Al(C$_2$H$_5$)F$_2$ on Al/Ru-terminated RuAl(110)
functional: RPBE//rev-vdW-DF2
remark: the same calculation in rev-vdW-DF2 missed its lab check on binding energies
harmonic ΔG$_{ads}$ at 200 °C, 10 Pa: 0.71 eV
harmonic ΔG$_{ads}$ at 300 °C, 10 Pa: 1.00 eV
harmonic ΔG$_{ads}$ at 400 °C, 10 Pa: 1.29 eV

SiH$_2$Br$_2$ on Si-terminated Mo$_5$Si$_3$(110)
functional: optB88-vdW//rev-vdW-DF2
remark: the same calculation in rev-vdW-DF2 missed its lab check on binding energies
harmonic ΔG$_{ads}$ at 200 °C, 10 Pa: -0.13 eV
harmonic ΔG$_{ads}$ at 300 °C, 10 Pa: 0.13 eV
harmonic ΔG$_{ads}$ at 400 °C, 10 Pa: 0.39 eV

CH$_2$CNH on the Ni/Si-terminated NiSi(010) surface (b < a < c setting)
functional: RPBE//rev-vdW-DF2
remark: the same calculation in rev-vdW-DF2 missed its lab check on binding energies
harmonic ΔG$_{ads}$ at 200 °C, 10 Pa: -0.48 eV
harmonic ΔG$_{ads}$ at 300 °C, 10 Pa: -0.19 eV
harmonic ΔG$_{ads}$ at 400 °C, 10 Pa: 0.09 eV

AlClI$_2$ adsorbed on the Al/Cu-terminated (101) surface of θ-CuAl$_2$
functional: optB88-vdW//rev-vdW-DF2
remark: the same calculation in rev-vdW-DF2 missed its lab check on binding energies; some starts fell apart, so it may be short-lived
harmonic ΔG$_{ads}$ at 200 °C, 10 Pa: -0.58 eV
harmonic ΔG$_{ads}$ at 300 °C, 10 Pa: -0.31 eV
harmonic ΔG$_{ads}$ at 400 °C, 10 Pa: -0.06 eV

CH$_3$CHNH on the (111) surface of platinum
functional: rev-vdW-DF2
remark: this method missed its lab check on binding energies
harmonic ΔG$_{ads}$ at 200 °C, 10 Pa: -0.08 eV
harmonic ΔG$_{ads}$ at 300 °C, 10 Pa: 0.20 eV
harmonic ΔG$_{ads}$ at 400 °C, 10 Pa: 0.48 eV

C$_2$H$_6$ on Al-terminated Ni$_2$Al$_3$(10$\bar{1}$1)
functional: optB88-vdW//rev-vdW-DF2
remark: the same calculation in rev-vdW-DF2 missed its lab check on binding energies
harmonic ΔG$_{ads}$ at 200 °C, 10 Pa: 0.65 eV
harmonic ΔG$_{ads}$ at 300 °C, 10 Pa: 0.83 eV
harmonic ΔG$_{ads}$ at 400 °C, 10 Pa: 1.01 eV

Ni(CH2CHCH2)2 adsorbed on Ni-terminated δ-Ni2Si(100) (axes b < a < c)
functional: optB88-vdW//rev-vdW-DF2
remark: the same calculation in rev-vdW-DF2 missed its lab check on binding energies
harmonic ΔG$_{ads}$ at 200 °C, 10 Pa: -1.56 eV
harmonic ΔG$_{ads}$ at 300 °C, 10 Pa: -1.28 eV
harmonic ΔG$_{ads}$ at 400 °C, 10 Pa: -0.99 eV

cyclo[C(CH2)CHCHCHCH] adsorbed on Hf/N-terminated HfN(100)
functional: r²SCAN+rVV10//rev-vdW-DF2
remark: the same calculation in rev-vdW-DF2 missed its lab check on binding energies
harmonic ΔG$_{ads}$ at 200 °C, 10 Pa: -2.60 eV
harmonic ΔG$_{ads}$ at 300 °C, 10 Pa: -2.33 eV
harmonic ΔG$_{ads}$ at 400 °C, 10 Pa: -2.06 eV

adsorbed AlCl₂F on Al-terminated NiAl(100)
functional: r²SCAN+rVV10//rev-vdW-DF2
remark: the same calculation in rev-vdW-DF2 missed its lab check on binding energies
harmonic ΔG$_{ads}$ at 200 °C, 10 Pa: -1.69 eV
harmonic ΔG$_{ads}$ at 300 °C, 10 Pa: -1.43 eV
harmonic ΔG$_{ads}$ at 400 °C, 10 Pa: -1.17 eV

Ir(C2H4)2Cp adsorbed on Ir(100)
functional: r²SCAN+rVV10//rev-vdW-DF2
remark: the same calculation in rev-vdW-DF2 missed its lab check on binding energies
harmonic ΔG$_{ads}$ at 200 °C, 10 Pa: -0.69 eV
harmonic ΔG$_{ads}$ at 300 °C, 10 Pa: -0.42 eV
harmonic ΔG$_{ads}$ at 400 °C, 10 Pa: -0.14 eV

CH2CO adsorbed on Rh(100)
functional: rev-vdW-DF2
remark: this method missed its lab check on binding energies
harmonic ΔG$_{ads}$ at 200 °C, 10 Pa: -0.88 eV
harmonic ΔG$_{ads}$ at 300 °C, 10 Pa: -0.60 eV
harmonic ΔG$_{ads}$ at 400 °C, 10 Pa: -0.32 eV